Simulation summary

transition-state theory on r2SCAN+rVV10 predicts that the reaction O-H* + Si3H8 → O-SiH2(SiH3)* + SiH4 (first ligand exchange) on low-cristobalite SiO2(101) carrying 4.9 single (Q³) SiOH groups per 100 Å² (slab area 1.63 nm² per cell) (remark: this method missed its lab check on barriers) has a log10(k/s⁻¹) from the adsorbed state at 300 °C of -3.8 and a log10(k/s⁻¹) from the adsorbed state at 400 °C of -1.6.
transition-state theory on RPBE//r2SCAN+rVV10 gives the reaction SiH2Cl* + H* → SiH2* + HCl(g) (elimination from an adsorbed fragment; the group's Cl leaves with the other site's H, and its Si atom bonds to that site) at an atom of a step's edge and a top atom bonded to it (Si-SiH2Cl and C-H) on otherwise H-passivated 4H-SiC(000-1) surface with bilayer-high steps (periodic surface cell, 2.62 nm²) (remark: not checked against measurements) a log10[k(1100 °C)/s⁻¹] of 2.9, a log10[k(1350 °C)/s⁻¹] of 4.4 and a log10[k(1600 °C)/s⁻¹] of 5.6.
transition-state theory on RPBE//r2SCAN+rVV10 gives the etch step (*Ge)GeBr3 + HF(g) + H2O(g) → *GeH + GeBr3F(g) + H2O(g) (HF breaking the last Ge-Ge back bond, with H2O as the proton's relay) on H-terminated Ge(111) (one H per surface Ge atom) (supercell cross-section 1.25 nm²) (remark: r2SCAN+rVV10 missed its lab check on barriers; a lower path may exist) a log10(k/s⁻¹) for barrier crossing from the adsorbed state at 25 °C of -32.2.
transition-state theory on ωB97M-V//r2SCAN+rVV10 predicts that the reaction O-H* + O-AlMeCl* → (O)2AlCl* + CH4 (later ligand exchange; following O-H* + AlMe2Cl → O-AlMeCl* + CH4; the grafted Al is bonded to one O and one OH of the surface) on hydroxylated hexagonal La2O3(0001) with a surface OH concentration of 10.0 × 10¹⁴ cm⁻² (periodic surface cell, 1.20 nm²) (remark: r2SCAN+rVV10 missed its lab check on barriers) has a log10[k(100 °C)/s⁻¹] of -14.3, a log10[k(200 °C)/s⁻¹] of -8.5, a log10[k(300 °C)/s⁻¹] of -4.8 and a log10[k(400 °C)/s⁻¹] of -2.1.
transition-state theory on HSE06-D3(BJ)//r2SCAN+rVV10 gives the reaction Ga(CH3)2* → GaCH3* + CH3* (decomposition of an adsorbed fragment; the group's CH3 moves to a surface Si atom that is three or more bonds from its site, and its Ga atom bonds to a surface Si atom that is two bonds from its site) at the two atoms of one dimer (Si-Ga(CH3)2 and Si-CH3) on otherwise clean Si(001)-2×1 (2.36 nm² cell) (remark: r2SCAN+rVV10 missed its lab check on barriers; a state with two lone dangling bonds may have a lower, spin-polarized form; the reference surface relaxed to a lower form) a log10[k(400 °C)/s⁻¹] of 10.6, a log10[k(600 °C)/s⁻¹] of 11.0, a log10[k(800 °C)/s⁻¹] of 11.2 and a log10[k(1000 °C)/s⁻¹] of 11.4.
transition-state theory on rev-vdW-DF2//r2SCAN+rVV10 gives the reaction N2H4 → NHNH2* + H* (dissociative adsorption) on clean (111) surface of Al (periodic surface cell, 1.10 nm²) (remark: r2SCAN+rVV10 missed its lab check on barriers) a log10(k/s⁻¹) from the adsorbed state at 300 °C of 6.0 and a log10(k/s⁻¹) from the adsorbed state at 400 °C of 6.9.
transition-state theory on rev-vdW-DF2//r2SCAN+rVV10 gives the reaction O-AlMeCl* + O3 → O-AlCl(CH2-OOOH)* (oxidant's insertion; following O-H* + AlMe2Cl → O-AlMeCl* + CH4; the grafted Al is bonded to one O and two OH of the surface) on hydroxylated α-Al2O3(0001) with 15.3 bridging OH/nm² (periodic surface cell, 1.37 nm²) (remark: not checked against measurements; a barrierless path may exist; one determinant describes ozone poorly) a log10(k/s⁻¹) from the adsorbed state at 300 °C of 8.8 and a log10(k/s⁻¹) from the adsorbed state at 400 °C of 9.4.
transition-state theory on rev-vdW-DF2//r2SCAN+rVV10 gives the reaction O-H* + MgCp2 → O-Mg(C5H5)* + CpH (first ligand exchange) on hydroxylated anatase TiO2(001) surface with a terminal OH density of 4.7 nm⁻² (periodic surface cell, 1.28 nm²) (remark: r2SCAN+rVV10 missed its lab check on barriers; a structure isn't fully relaxed; charge probably enters the slab's conduction band, so it's sensitive to the k-mesh and method) a log10(k/s⁻¹) from the adsorbed state at 100 °C of 9.5, a log10(k/s⁻¹) from the adsorbed state at 200 °C of 10.3, a log10(k/s⁻¹) from the adsorbed state at 300 °C of 10.8 and a log10(k/s⁻¹) from the adsorbed state at 400 °C of 11.2.
transition-state theory on ωB97M-V//r2SCAN+rVV10 gives the reaction AlMe3 → AlMe2* + Me* (dissociative adsorption) on GaAs(110) clean surface (periodic surface cell, 1.35 nm²) (remark: r2SCAN+rVV10 missed its lab check on barriers) a log10(k/s⁻¹) from the adsorbed state at 100 °C of 10.2, a log10(k/s⁻¹) from the adsorbed state at 200 °C of 10.8, a log10(k/s⁻¹) from the adsorbed state at 300 °C of 11.1 and a log10(k/s⁻¹) from the adsorbed state at 400 °C of 11.4.
transition-state theory on RPBE//r2SCAN+rVV10 gives the reaction N-H* + Al(OMe)3 → N-Al(OMe)2* + MeOH (first ligand exchange) on β-Si3N4(0001) terminated with 6.0 NH2 and 6.0 NH groups per nm² (slab area 1.50 nm² per cell) (remark: r2SCAN+rVV10 missed its lab check on barriers; a higher saddle may lie on the way; a lower path may exist) a log10(k/s⁻¹) from the adsorbed state at 100 °C of -17.4, a log10(k/s⁻¹) from the adsorbed state at 200 °C of -11.4, a log10(k/s⁻¹) from the adsorbed state at 300 °C of -7.5 and a log10(k/s⁻¹) from the adsorbed state at 400 °C of -4.7.
transition-state theory on r2SCAN+rVV10 predicts that the reaction CH3* + H* → CH4(g) (recombinative desorption) at two bonded surface atoms (Ga-CH3 and Bi-H) on otherwise clean GaAs(110) (1.35 nm² cell) (remark: this method missed its lab check on barriers) has a log10[k(400 °C)/s⁻¹] of 6.3, a log10[k(550 °C)/s⁻¹] of 7.5 and a log10[k(700 °C)/s⁻¹] of 8.3.
transition-state theory on ωB97M-V//r2SCAN+rVV10 predicts that the ligand transfer F* + Zn(C2H5)2 → C2H5* + ZnF(C2H5), which hands C2H5 to a top Hf atom (originally bonded to 6 F) on amorphous HfF4 (1.39 nm² cell) (remark: r2SCAN+rVV10 missed its lab check on barriers; one site of one small amorphous model; the products lie above the transition state) has a log10(k/s⁻¹) from the adsorbed state at 150 °C of 10.5, a log10(k/s⁻¹) from the adsorbed state at 250 °C of 10.8 and a log10(k/s⁻¹) from the adsorbed state at 350 °C of 11.1.
transition-state theory on r2SCAN+rVV10 predicts that the ligand transfer F* + BCl3 → Cl* + BFCl2, which hands Cl to a top Cd atom (originally bonded to 7 F) on CdF2 (111) (1.50 nm^2 surface supercell) (remark: this method missed its lab check on barriers; a barrierless path may exist; the saddle may be that of another motion) has a log10(k/s⁻¹) from the adsorbed state at 150 °C of 10.7, a log10(k/s⁻¹) from the adsorbed state at 250 °C of 11.0 and a log10(k/s⁻¹) from the adsorbed state at 350 °C of 11.3.
transition-state theory on ωB97M-V//r2SCAN+rVV10 gives the reaction BH3(g) → BH2* + H* (dissociative adsorption) at two bonded surface atoms (bare C and bare C) on otherwise H-passivated C(110) diamond surface (periodic surface cell, 1.07 nm²) (remark: r2SCAN+rVV10 missed its lab check on barriers) a log10(k/s⁻¹) from the adsorbed state at 900 °C of 12.4 and a log10(k/s⁻¹) from the adsorbed state at 1100 °C of 12.5.
transition-state theory on RPBE//r2SCAN+rVV10 predicts that the reaction O-H* + BH3 → O-BH2* + H2 (first ligand exchange) on hydroxylated monoclinic HfO2(-111) surface bearing 2.3 terminal OH and 2.3 bridging OH per nm² (slab area 1.31 nm² per cell) (remark: r2SCAN+rVV10 missed its lab check on barriers; other bonds change too) has a log10(k/s⁻¹) from the adsorbed state at 100 °C of 7.9, a log10(k/s⁻¹) from the adsorbed state at 200 °C of 9.2, a log10(k/s⁻¹) from the adsorbed state at 300 °C of 10.0 and a log10(k/s⁻¹) from the adsorbed state at 400 °C of 10.6.
transition-state theory on rev-vdW-DF2//r2SCAN+rVV10 predicts that the ligand transfer F* + MoO2Cl2 → Cl* + MoO2FCl, which hands Cl to a top La atom (originally bonded to 9 F) on LaF3(0001) (1.33 nm² cell) (remark: r2SCAN+rVV10 missed its lab check on barriers; a higher saddle may lie on the way; a lower path may exist; the products lie above the transition state) has a log10(k/s⁻¹) from the adsorbed state at 150 °C of 9.5, a log10(k/s⁻¹) from the adsorbed state at 250 °C of 10.0 and a log10(k/s⁻¹) from the adsorbed state at 350 °C of 10.4.
transition-state theory on rev-vdW-DF2//r2SCAN+rVV10 predicts that the reaction O-H* + In(acac)3 → O-In(acac)2* + Hacac (first ligand exchange) on hydroxylated rutile SnO2(110), with 4.7 terminal OH and 4.7 bridging OH per nm² (1.29 nm² cell) (remark: r2SCAN+rVV10 missed its lab check on barriers; crowded by its periodic images; sensitive to the slab's thickness; the products lie above the transition state; the saddle may be that of another motion) has a log10(k/s⁻¹) from the adsorbed state at 100 °C of 10.1, a log10(k/s⁻¹) from the adsorbed state at 200 °C of 10.7, a log10(k/s⁻¹) from the adsorbed state at 300 °C of 11.1 and a log10(k/s⁻¹) from the adsorbed state at 400 °C of 11.3.
transition-state theory on rev-vdW-DF2//r2SCAN+rVV10 predicts that the reaction AlCl3(g) → AlCl2* + Cl* (dissociative adsorption; AlCl2 goes to the N atom and Cl to the Ga atom) at two top atoms that face each other across a trough (bare Ga and bare N) on GaN(10-10) surface without adsorbates (periodic surface cell, 1.32 nm²) (remark: r2SCAN+rVV10 missed its lab check on barriers) has a log10(k/s⁻¹) from the adsorbed state at 700 °C of 11.0, a log10(k/s⁻¹) from the adsorbed state at 900 °C of 11.2 and a log10(k/s⁻¹) from the adsorbed state at 1100 °C of 11.4.
transition-state theory on r2SCAN+rVV10 gives the etch step (*NH)2(*O)SiF + HCl(g) → (*NH)(*O)SiClF + *NH2 (HCl breaking the Si-N back bond) on a-Si2N2O (1.7 NH2 nm⁻², 3.4 OH nm⁻², 3.4 NH nm⁻²) (cleaving the 1.71 Å bond of the Si initially bound to F, O, N and N at 1.59, 1.64, 1.69 and 1.71 Å, respectively, 1.18 nm² slab cell) (remark: this method missed its lab check on barriers; a higher saddle may lie on the way; a proton is already shared or passed in the adsorbed state; its edge-sharing tetrahedra may be unusually reactive; one patch of a glass that a learned potential made; one site of one small amorphous model; the saddle covers only a later part of the step; the surface is metastable, as it has a lower form) a log10(k/s⁻¹) for barrier crossing from the adsorbed state at 25 °C of -6.0, a log10(k/s⁻¹) for barrier crossing from the adsorbed state at 250 °C of 2.0 and a log10(k/s⁻¹) for barrier crossing from the adsorbed state at 600 °C of 6.2.
transition-state theory on rev-vdW-DF2//r2SCAN+rVV10 predicts that the ligand transfer F* + Sn(acac)2 → acac* + SnF(acac), which hands acac to a top Y atom (originally bonded to 8 F) on YF3 (010) (1.66 nm^2 surface supercell) (remark: r2SCAN+rVV10 missed its lab check on barriers; a lower path may exist; the products lie above the transition state) has a log10 of the rate coefficient in s⁻¹ for crossing the activation barrier from an intermediate, 150 °C of 8.1, a log10 of the rate coefficient in s⁻¹ for crossing the activation barrier from an intermediate, 250 °C of 8.9 and a log10 of the rate coefficient in s⁻¹ for crossing the activation barrier from an intermediate, 350 °C of 9.5.
transition-state theory on r2SCAN+rVV10 predicts that the reaction CH2* → CH* + H* (decomposition of an adsorbed fragment; the group's H moves to a surface Ge atom that is bonded to its site) bridging neighbouring atoms of two dimers in one row (Si and Si) on otherwise clean Si0.5Ge0.5(001)-2×1, strained to the lattice of Si (−2.0%) (2.36 nm² cell) (remark: this method missed its lab check on barriers; a state with two lone dangling bonds may have a lower, spin-polarized form; one random arrangement of the alloy; other bonds change too; the path was followed in a higher electronic state) has a log10[k(400 °C)/s⁻¹] of -2.6, a log10[k(600 °C)/s⁻¹] of 1.1, a log10[k(800 °C)/s⁻¹] of 3.5 and a log10[k(1000 °C)/s⁻¹] of 5.1.
transition-state theory on RPBE//r2SCAN+rVV10 gives the reaction NH2* + H* → NH* + H2(g) (elimination from an adsorbed fragment; the group's H leaves with the other site's H) at two bonded surface atoms (Al-NH2 and N-H) on otherwise unpassivated AlN(10-10) surface (periodic surface cell, 1.23 nm²) (remark: not checked against measurements; a structure isn't fully relaxed; the surface rearranged as it relaxed) a log10 kIS→TS (k in s⁻¹, IS = start of the path) at 1100 °C of -4.8, a log10 kIS→TS (k in s⁻¹, IS = start of the path) at 1350 °C of -1.9 and a log10 kIS→TS (k in s⁻¹, IS = start of the path) at 1600 °C of 0.3.
transition-state theory on ωB97M-V//r2SCAN+rVV10 predicts that the reaction O-H* + Si2Cl6 → O-Si(SiCl3)Cl2* + HCl (first ligand exchange; SiCl3 = trichlorosilyl) on amorphous InGaZnO4 surface with an OH density of 6.9 nm⁻² (periodic surface cell, 1.16 nm²) (remark: r2SCAN+rVV10 missed its lab check on barriers; a barrierless path may exist; a higher saddle may lie on the way; a lower path may exist; a more strongly bound state lies off this path; one patch of a glass that a learned potential made) has a log10(k/s⁻¹) from the adsorbed state at 100 °C of 2.7, a log10(k/s⁻¹) from the adsorbed state at 200 °C of 4.9, a log10(k/s⁻¹) from the adsorbed state at 300 °C of 6.3 and a log10(k/s⁻¹) from the adsorbed state at 400 °C of 7.3.
transition-state theory on RPBE//r2SCAN+rVV10 predicts that the reaction Cl* + H* → HCl(g) (recombinative desorption) at a threefold atom at the trench's edge and the dimer atom that it bears (In-Cl and As-H) on otherwise clean InAs(001)-β2(2×4) (2.96 nm² cell) (remark: r2SCAN+rVV10 missed its lab check on barriers) has a log10[k(400 °C)/s⁻¹] of 6.3, a log10[k(550 °C)/s⁻¹] of 7.5 and a log10[k(700 °C)/s⁻¹] of 8.4.